Computed values

Q: What does DFT-PBE give for V₂RhCoGe₂ (#31)?
A: The mean atomic volume is 14 Å³ per atom.

Task: estimate the DFT (r2SCAN) result for a two-dimensional (2D) nanosheet of TiMoSe₂Te₂.
Answer: E_vac − EF 4.8 eV